BiGaIn$_{2}$S$_{6}$ (Cm, No. 8)
functional: optB88-vdW
formation energy per atom: -0.63 eV per atom

Ga5PAs4 (I-4m2)
functional: r2SCAN+D3(BJ)
formation energy per atom: -0.45 eV per atom

IrMo$_{2}$Rh (Cmmm, No. 65)
functional: HSE
formation energy per atom: -0.29 eV per atom

MoP (P6$_{3}$/mmc, No. 194)
functional: GGA-PBEsol
formation energy per atom: -0.70 eV per atom